α-quartz silicon(IV) oxide [#154], point defect Cu_Si, charge +1, spin 2, about C2 symmetry, nucleus: O with 2 Si at 1.59 to 1.63 Å, 4.22 Å from the atom with the most spin, mean of 2 alike / r2SCAN on HSE06 geometries (remark: a lower, rearranged state exists; in a test radical the isotropic part was over 25% off the all-electron value) / ¹⁷O Fermi contact term -3.05 MHz / ¹⁷O axial hyperfine parameter b with A∥ = a + 2b -2.88 MHz
gaseous AlCl(OMe)⁻, anion of: chloro(methoxo)aluminium / ωB97M-V//ωB97X-D3(BJ) / spin degeneracy of the electronic ground state 1
aqueous Si-N bond scission in Si(NHSiH3)2F-NHSiH3 (a cluster representing silicon nitride) by H3PO4 in the presence of H3O⁺, reactants plus 3 explicit H2O, preformed etchant complex conc. 1 M, associative mechanism / ωB97M-V/C-PCM//B3LYP-D4 (remark: this method missed its lab check) / free energy of the pre-reaction complex with respect to the isolated reactants at 25 °C 9.5 kJ mol⁻¹ / Gibbs free energy of the first transition state (Si-O bond formation) relative to the separated reactants at 25 °C 26.1 kJ mol⁻¹ / G(adduct intermediate) − G(separated reactants) at 25 °C -3.6 kJ mol⁻¹ / ΔG_TS2 relative to the free reactants (Si-N breaking, T = 25 °C) 10.9 kJ mol⁻¹ / ΔG of the product complex vs. separated reactants (25 °C) -33.5 kJ mol⁻¹
reaction Rh(hfac)(CO)2* → Rh(CF3C(O)CC(CF3)O)(CO)2* + H* on Rh(211), hfac: hexafluoroacetylacetonate / optB88-vdW//rev-vdW-DF2 (remark: the same calculation in rev-vdW-DF2 missed its lab check) / activation barrier relative to the adsorbed reactant 1.36 eV / E_TS relative to the gas-phase reactant -2.56 eV
diffusion of the N vacancy along the (11-22) twin boundary in WC-type TaN / DFT (r2SCAN) (remark: not checked against measurements) / defect formation energy at the boundary minus that of the same defect in bulk TaN -1.61 eV
gas-phase dissociation Mn(EtCp)2 → Mn(EtCp) + EtCp / ωB97M-V//ωB97X-D3(BJ) (remark: not checked against measurements; a ground state's spin is unsure) / D_0 3.14 eV
dissociative electron attachment to gas-phase CoCl2(NH2) yielding CoCl(NH2)⁻ + Cl / B2GP-PLYP-D3(BJ)//ωB97X-D3(BJ) (remark: not checked against measurements; an electronic state is unsure; spin-contaminated) / 0 K thermochemical limit for the reaction 0.23 eV
cubic gallium monophosphide (GaP) [#216], substitutional Sb on the P sublattice at an anti-phase boundary on (110), after in-plane rigid-body translation from the ideal configuration, in the 0 charge state / r2SCAN (VASP) (remark: not checked against measurements; the reference site may not be converged) / segregation energy at the site closest to the fault plane (negative = bound) -0.201 eV
a-InZnO (In:Zn = 1:3), Zn atom (bonded to 4 O at 1.91 to 2.08 Å), quenched structure 3, no defects / LAK on r2SCAN geometries (remark: such values missed their lab check; a learned potential made the glass) / nuclear quadrupole coupling constant C_Q of ⁶⁷Zn 21.6 MHz
amorphous Ga-Zn oxide (Ga:Zn = 1:5), Zn atom (bonded to 4 O; 2.89 Å from the defect) at an O vacancy (charge +2; the missing O was bonded to 4 Zn; nearest metals Zn at 2.1 Å, Zn at 2.3 Å, Zn at 2.3 Å, Zn at 2.4 Å and Zn at 2.9 Å) / HSE06 on r2SCAN geometries (remark: such values missed their lab check; a learned potential made the glass) / nuclear quadrupole coupling constant C_Q of ⁶⁷Zn -21.2 MHz
single Co atom adsorbed on Ir(100) / r2SCAN+rVV10 (remark: this method missed its lab check on barriers; the program warned about an electronic state) / E_a (exchange mechanism, adatom with surface atom) 1.445 eV
Ti-N bond breaking by aqueous H3PO4 etchant on surface-oxidized Ti nitride (surface cluster model Ti(OH)3-NHTi(OH)3), 3 additional explicit waters, etchant concentration 1 mol/L, via initial coordination of the entering group to the metal / ωB97M-V/SMD//B3LYP-D4 (remark: this method missed its lab check; the metal has fewer neighbors than in many solids, so may react far more easily than its film; the metal may hold too few waters; ωB97M-V's barriers on metals are below measured ones; forms with a further bridge, which can be much lower, were left out) / in vacuo electronic energy contribution to the free energy of activation at 25 °C 18.2 kJ mol⁻¹ / contribution of implicit solvation to the free energy of activation at 25 °C 44.8 kJ mol⁻¹ / zero-point vibrational energy (ZPVE) contribution to the Gibbs energy of activation at 25 °C -17.3 kJ mol⁻¹ / thermal contribution to the activation enthalpy (excluding zero-point energy) at 25 °C 1.9 kJ mol⁻¹ / contribution of the entropy of activation to ΔG‡ at 25 °C (−TΔS‡) -5.8 kJ mol⁻¹